{"formula": "a bilayer of α-In2Se3-type Ga2Te3 (fourfold side up) on α-In2Se3-type Ga2Te3 (fourfold side down) midway between AbBcA BaCcB and AbBcA CbAaC stacking", "case": "sites lettered from the bottom, anions in capitals", "xc": "DFT-LDA", "remark": "not checked against measurements; rough, as the gap is nearly or fully closed; a layer's own planes slip at some shifts, so it may keep its form only by symmetry", "vertical distance between the nearest atomic planes of adjacent layers [Å]": 3.063}
{"formula": "cobalt aluminide", "sg": "Pm-3m", "case": "in uniaxial strain normal to (100), lateral lattice held", "xc": "r2SCAN meta-GGA", "remark": "run without spin, though a magnetic state lies lower at the highest stress; past the first instability in r2SCAN", "E_strain at tensile strain ε = 48% [meV/atom]": 999.0, "E_strain at tensile strain ε = 51% [meV/atom]": 1085.0, "E_strain at tensile strain ε = 54% [meV/atom]": 1171.9, "E_strain at tensile strain ε = 57% [meV/atom]": 1259.2, "E_strain at tensile strain ε = 60% [meV/atom]": 1346.4, "E_strain at tensile strain ε = 63% [meV/atom]": 1433.3}
{"formula": "Pd_5 on Si(111):CH3, one CH3 per outermost Si atom", "case": "lowest form found, unreacted with the surface", "xc": "r²SCAN+rVV10", "remark": "this method missed its lab check; an atom lies within the surface; the lowest form lies wholly beneath the top layer; rests on an intact structure that is metastable against reacting with the surface; the flat form isn't level", "average energy per atom needed to remove all atoms of the cluster from the surface to vacuum as free atoms [eV]": 3.75}
{"formula": "α-quartz silica", "case": "(Na_i–S_O) defect complex, charge 0, spin 1/2, about C1 symmetry, nucleus: O with 2 Si at 1.61 Å, 3.63 Å from the atom with the most spin", "xc": "r²SCAN on HSE06 geometries", "¹⁷O quadrupolar coupling constant C_Q [MHz]": -5.11, "site spin magnetisation (Voronoi-cell integration) [electrons]": 0.024}
{"formula": "transition state in the aqueous oxidation of the Ge-Ge bond of Ge(GeH3)(SiH3)(OH)-GeH3 (a cluster model of SiGe) by peracetic acid", "case": "3 further explicit waters, etchant at 1 mol/L, one-step oxidation; at this point: 2 Ge-O bonds form, Ge-Ge breaks, O-O breaks and H transfer", "xc": "B3LYP-D4/C-PCM", "internuclear distance of the scissile Ge–Ge bond to the leaving group [Å]": 2.549, "imaginary frequency magnitude [cm⁻¹]": 483, "interatomic distance r(Ge-O) for the developing bond [Å]": 2.129, "angle θ between the incipient bond and the bond to the leaving group (LG) [degrees]": 63}
{"formula": "polar orthorhombic (Pca21) HfO2 with La on 6.25% of the cation sites and compensating vacancies on 1.56% of the O sites", "case": "(111) film at -3% biaxial strain, one quasi-random Hf30La2O63 cell, uniform polarization reversal through the tetragonal structure", "xc": "HSE06 on r²SCAN+rVV10 geometries", "remark": "not checked against measurements; the tetragonal structure is distorted; the reversed state isn't stable", "ΔE‡ to reach the t phase [meV per formula unit]": 9.4}
{"formula": "amorphous gallium-zinc oxide (2:1 Ga:Zn)", "case": "Ga atom (with a share of the trapped electrons; neighbours O at 1.84, 1.86 and 2.03 Å; nearest metal Ga at 2.37 Å; 1.58 Å from the defect) at an O vacancy (charge 0; the missing O was bonded to 3 Ga; nearest metals Ga at 1.6 Å, Ga at 1.7 Å, Zn at 3.4 Å, Zn at 3.4 Å and Ga at 3.5 Å)", "xc": "r²SCAN ΔSCF", "remark": "not checked against measurements; a learned potential made the glass; includes a lasting rearrangement of the glass", "Ga 2p core-level shift (CLS) from the mean Ga binding energy in the pristine film [eV]": -0.29}
{"formula": "oxidative addition reaction Co(CH2CHCH2)(CO)2 + HI → CoH(CH2CHCH2)I(CO)2 in the gas phase", "xc": "PBE0-D3(BJ)//ωB97X-D3(BJ)", "remark": "the same calculation in ωB97M-V missed its lab check on activation energies", "ΔH_TS (298 K, singlet, step 2 of 2, vs. separated reactants) [kJ/mol]": -14.8}
{"formula": "anatase titanium dioxide", "sg": "I4_1/amd", "case": "Bi_Ti, net spin 0 μB at charge +1 and 1 μB at charge 0", "xc": "r²SCAN + one-dimensional multiphonon theory with HSE06 coupling", "remark": "one charge is never the lowest (negative U); the carrier changes its orbital on the way; the host also self-traps holes; other routes probably dominate; such values missed their lab check badly, and real capture can be far faster", "hole capture cross section by direct multiphonon emission at 300 K for the defect in charge state 0 [cm²]": 1.8e-23}
{"formula": "reaction I2* → 2 I* on Mo/Si-terminated tetragonal MoSi2(110)", "xc": "optB88-vdW//rev-vdW-DF2", "remark": "the same calculation in rev-vdW-DF2 missed its lab check; no saddle, as the path falls straight to the products; a reactant or product has no intact minimum", "maximum energy along the proposed reaction path, relative to the gas-phase reactant [eV]": -1.57}
{"formula": "zinc-blende GaAs", "sg": "F-43m", "case": "Cu on Ga's site next to O on As's site, charge -1, C3v symmetry", "xc": "RPBE at r²SCAN's lattice", "mean O–Ga distance over 3 neighbors of the defect O atom in a 64-site cell with one k-point [Å]": 2.030}
{"formula": "α-Al2O3 (0001) (hydroxylated, bridging OH: 15.3 nm⁻²)", "case": "Cl atom (in Cl4Si2; bonded to Si) of the adsorbed product of the step O-H* + O-Si(SiCl3)Cl2* → (O)2Si(SiCl3)Cl* + HCl (earlier: Si2Cl6 binds at O-H and loses Cl as HCl; SiCl3 = trichlorosilyl), coverage 0.73 per nm²", "xc": "PBEsol ΔSCF on r²SCAN+rVV10 geometries", "remark": "its lab check passed, but had no case like this; the product may have lower forms", "E_B(Cl 2p3/2) (adsorbate-free surface E_vac = 0, calibrated to one experimental line) [eV]": 203.55}
{"formula": "HfSiO4", "sg": "I41/amd", "case": "Pd migration by the interstitial mechanism, path: the lowest for long-range travel along one line, charge 0", "xc": "GGA-PBEsol", "remark": "not checked against measurements", "migration barrier [eV]": 0.15, "pressure derivative of the migration barrier, dE_m/dP [Å³]": -0.5, "biaxial strain sensitivity of the activation energy for migration, (001) plane, tension positive [meV/%]": 0, "strain sensitivity of the diffusion (migration) barrier, ∂E_m/∂ε, uniaxial stress along [100], tension positive [meV/%]": 0}
{"formula": "non-crystalline Ga2O3", "case": "Ga atom (bonded to 4 O; to 5 O without the defect; 2.28 Å from the defect) at an O vacancy (charge +2; the missing O was bonded to 3 Ga; nearest metals Ga at 1.4 Å, Ga at 2.0 Å, Ga at 2.3 Å, Ga at 2.7 Å and Ga at 3.3 Å)", "xc": "HSE06 on r²SCAN geometries", "remark": "such values missed their lab check; a learned potential made the glass", "⁷¹Ga quadrupolar coupling constant C_Q [MHz]": -25.3}
{"formula": "4H-silicon carbide", "case": "(O_C–Al_Si) defect complex, 4H polytype, charge 0, spin 1/2, on the hexagonal site of C and the quasi-cubic site of Si, about C1 symmetry, nucleus: C with 4 Si at 1.87 to 1.89 Å, 4.6 Å from the atom with the most spin", "xc": "DD-PBE0 on HSE06 geometries", "isotropic HFCC for ¹³C [MHz]": 19.8, "anisotropic ¹³C HFC A_aniso (A∥ = A_iso + 2A_aniso) [MHz]": 1.59, "site spin magnetisation (Voronoi-cell integration) [electrons]": 0.017}
{"formula": "H-passivated InN(000-1)", "case": "reaction GaCH3(g) + H* → GaH(CH3)* (insertion in a surface bond) at a surface N atom, H on three top atoms in four, 1.30 nm² cell", "xc": "r²SCAN+rVV10", "remark": "not checked against measurements", "adsorption energy prior to reaction, negative for binding [eV]": -1.65, "E_rxn (product vs. separated reactants) [eV]": -1.51}
{"formula": "wurtzite aluminum nitride", "case": "(Y_Al–Li_Al) defect complex, in its lowest form at each charge", "xc": "HSE06 hybrid DFT", "remark": "not checked against measurements", "lowest principal value of the elastic dipole tensor for q = -2, E_F = E_VBM (positive = expansive) [eV]": 0.3, "intermediate principal value of the elastic dipole tensor (positive = expansive) for charge state -2, Fermi level at the VBM [eV]": 32.7, "maximum eigenvalue of the elastic dipole tensor P_ij for q = -2 and E_F = E_VBM (positive = expansive) [eV]": 33.9}
{"formula": "amorphous mixed oxide of indium, gallium and zinc in the atomic proportions 2:3:1", "case": "O atom (bonded to 2 In and 1 Ga; 3.96 Å from the defect) at an O vacancy holding one H (charge +1; as H on metal; the missing O was bonded to 1 In and 2 Ga; nearest metals Ga at 1.8 Å, In at 1.9 Å, Ga at 2.8 Å, Ga at 3.3 Å and Ga at 3.4 Å)", "xc": "r2SCAN meta-GGA", "remark": "such values missed their lab check; a learned potential made the glass", "oxygen-17 quadrupolar coupling C_Q [MHz]": 5.05, "η_Q": 0.01}
{"formula": "initially clean Cu(110) with 5.6 S atoms added per nm²", "case": "recoil ejection of S from the surface, kick along the outward normal to the S atom, which has 5 S-Cu bonds to the surface and is outermost, 0.72 nm² cell at 0 K, one trajectory after a recoil of 5.351 eV", "xc": "r²SCAN molecular dynamics", "S kinetic energy perpendicular to the surface at 9.41 fs [eV]": 4.62, "S kinetic energy perpendicular to the surface at 20.47 fs [eV]": 3.08, "S kinetic energy perpendicular to the surface at 34.8 fs [eV]": 1.59, "S kinetic energy perpendicular to the surface at 50.97 fs [eV]": 0.95, "S kinetic energy perpendicular to the surface at 75.64 fs [eV]": 0.51, "S kinetic energy perpendicular to the surface at 109.61 fs [eV]": 0.30}
{"formula": "cubic aluminum antimonide", "case": "Cl_Sb, neutral, Cl relaxed off the site, like an interstitial beside a vacancy", "xc": "PBEsol (partly with r²SCAN force constants) + T-matrix and Boltzmann transport", "remark": "the same calculation in r2SCAN missed its lab check; rough, as a distortion around the defect is nearly unstable", "lattice thermal conductivity κ_L (300 K, 1e17 defects/cm³) [W/(m K)]": 40.6, "lattice thermal conductivity (LTC) with 1 × 10^18 defects/cm^3 at T = 300 K [W/(m K)]": 38.9, "κ_lat(300 K) at a defect concentration of 1×10¹⁹ cm⁻³ [W/(m K)]": 29.6, "lattice contribution to the thermal conductivity at 300 K with 1 × 10²⁰ defects per cm³ [W/(m K)]": 13.2, "lattice thermal conductivity at 300 K for a defect concentration of 1 × 10²¹ cm⁻³ [W/(m K)]": 4.44}
{"formula": "amorphous mixed oxide of indium, gallium and zinc in the atomic proportions 2:1:3", "case": "O atom (bonded to 1 In and 2 Zn at 1.83 to 2.08 Å), defect-free, quenched sample 7", "xc": "r²SCAN with semicore states", "remark": "such values missed their lab check; a learned potential made the glass", "oxygen-17 quadrupolar coupling C_Q [MHz]": 4.29}
{"formula": "bare tetragonal SrTiO3(001), SrO-ended", "case": "ordered monolayer of the amine C10H6F17N (R-NH2 → RNH2*, R = 1H,1H,2H,2H-perfluorodecyl), 3.3 molecules per nm², 1 per cell", "xc": "optB88-vdW on rev-vdW-DF2 geometries", "remark": "not checked against measurements", "per-molecule reaction energy ΔE_r (from the uncoated surface and gaseous reactant, ΔE_r < 0 favorable) [eV]": -1.84}
{"formula": "monoclinic HfO2", "sg": "P21/c", "case": "Lu on Hf's site next to Ti on Hf's site, charge +1, spin 1, about C1 symmetry", "xc": "DD-PBE0 on HSE06 geometries", "total hafnium spin population [electrons]": -0.06, "total lutetium spin population [electrons]": 0.00, "total oxygen spin population [electrons]": 2.10, "total titanium spin population [electrons]": -0.04}
{"formula": "WCl5/θ-TaN(0001), bare Ta termination", "case": "coverage 1.12 per nm², intact", "xc": "r²SCAN+rVV10", "remark": "partly dissociated, with a bond stretched by over 18%; the surface is metastable, as it has a lower form; at best metastable, as a reacted form is lower in r2SCAN+rVV10", "min. d(W–Ta), adsorbate W to surface Ta [Å]": 2.61, "min. d(Cl–Ta), adsorbate Cl to surface Ta [Å]": 2.52, "maximum adsorption-induced W–Cl bond length change [Å]": 0.406}
{"formula": "ZrO2 on Si(001) with an interfacial SiO2 layer", "case": "O atom (bonded to 2 Si at 1.62 to 1.69 Å with an angle of 140°; 3.4 Å from the defect's centre; 1.0 Å into the amorphous SiO2 from the Si/SiO2 interface at the channel's upper face) at a Si dangling bond (backed by three Si) (charge -1; 0.2 Å into the Si from the Si/SiO2 interface at the channel's upper face) in a stack", "xc": "HSE06 ΔSCF", "remark": "atoms' shifts narrowly missed their lab check; one small model of the interface", "XPS binding-energy shift of O 1s from the same atom's defect-free value [eV]": -0.54}
{"formula": "unsupported 6-cation-layer HfO2 (101) slab cleaved from the tetragonal P42/nmc phase", "case": "indexed on a 3.6 × 3.6 × 5.2 Å cell, with 2 H2O taken up on each face, doped with 2 Al for Hf and 1 O vacancy per 45 Å² cell, dopants in the second cation layer at the face with the lower vacuum level before doping", "xc": "PBEsol on r²SCAN+rVV10 geometries", "remark": "not checked against measurements; includes the doped film's leaving its phase", "ΔE_sol vs. corundum and monoclinic HfO2 [eV per Al]": 0.495}
{"formula": "alpha-gallium nitride", "case": "(H_i–As_N) defect complex, charge 0, spin 1/2, about Cs symmetry, nucleus: N with 4 Ga at 1.94 to 1.95 Å, 4.82 Å from the atom with the most spin, mean of 2 alike", "xc": "DD-PBE0 on HSE06 geometries", "remark": "this charge is never the stable one", "¹⁴N isotropic hyperfine coupling constant [MHz]": 3.68, "nitrogen-14 anisotropic hyperfine parameter (A∥ − a)/2 [MHz]": 0.20, "e²Qq/h (¹⁴N) [MHz]": -0.12, "site spin magnetisation (Voronoi-cell integration) [electrons]": 0.005}
{"formula": "HfS2, P-3m1 phase, with 4.17% of Hf replaced by V (6.2 × 10^20 cm^-3)", "case": "bulk layered crystal, periodic array of neutral dopants, at the undoped r2SCAN+rVV10 lattice, no spin-orbit coupling", "xc": "r²SCAN on r²SCAN+rVV10 geometries", "remark": "not checked against measurements", "calculated mean energy of the minority-spin V d level in the gap (above the valence band edge) [eV]": 1.27, "calculated bottom of the minority-spin V d level in the gap (above the valence band edge) [eV]": 1.17, "calculated top of the minority-spin V d level in the gap (above the valence band edge) [eV]": 1.30, "filling of the minority-spin V d level in the gap [%]": 0.0, "share on V of the minority-spin V d level in the gap [%]": 67}
{"formula": "zinc-blende SiGe", "sg": "F-43m", "case": "Pt_Si, an ordered alloy, charge +1, spin 1/2, about C3v symmetry, nucleus: Si with 4 Ge at 2.40 Å, 7.92 Å from the atom with the most spin, mean of 3 alike", "xc": "PBEsol on HSE06 geometries", "remark": "sensitive to the k-mesh; rough, as it's sensitive to the k-mesh; the isotropic part lacks core polarization", "²⁹Si isotropic hyperfine coupling constant [MHz]": -3.77, "²⁹Si anisotropic HFCC A_aniso (A∥ = A_iso + 2A_aniso) [MHz]": -1.34}
{"formula": "amorphous indium-gallium oxide (1:2 In:Ga)", "case": "In atom (bonded to 6 O at 2.06 to 2.43 Å), defect-free, quenched sample 4", "xc": "LAK on r²SCAN geometries", "remark": "such values missed their lab check, which had only other elements; a learned potential made the glass", "¹¹⁵In quadrupole coupling C_Q (eQV_zz/h) [MHz]": 312}
{"formula": "single Ar atom inserted into amorphous Ta4N5", "case": "in one cell, at the highest saddle of the easiest endless path, with nearby atoms Ta 2.41, N 2.42, N 2.46, N 2.46, Ta 2.47, N 2.49, N 2.60, N 2.65, Ta 2.79, Ta 2.85, Ta 2.88, Ta 3.06 Å away, without zero-point energy", "xc": "r2SCAN meta-GGA", "remark": "not checked against measurements; a cell of the glass isn't fully settled; the settled glass's own saddles weren't calculated, which makes the barrier unsure; a most stable site has a host atom moved to another place, and a lower one may have been missed; for H in metallic glasses such barriers are mostly above the measured ones; a learned potential made the glass", "activation energy for diffusion [eV]": 6.07}
{"formula": "CH3NC(CH2)N on the Al/Cu-terminated η2-CuAl(001) surface, with a the longest and b the shortest cell axis", "xc": "r²SCAN+rVV10//rev-vdW-DF2", "remark": "the same calculation in rev-vdW-DF2 missed its lab check", "E_form (ref. CH4(g), NH3(g), H2(g)) [eV]": 2.52}